α-cristobalite SiO2(101) with 4.9 single silanols per nm², band of the O-H stretch of OH bonded to Hf and Si (one mode per cell) at the reacting site after the step O-HfCl3* + O → O-HfOCl2* + Cl (earlier: HfCl4 binds at O-H and loses Cl as HCl), 1.6 nm² cell / PBEsol (remark: not checked against measurements; the product may have lower forms) / absolute IR intensity A per cell (E-field perpendicular to the surface): 6.0 km/mol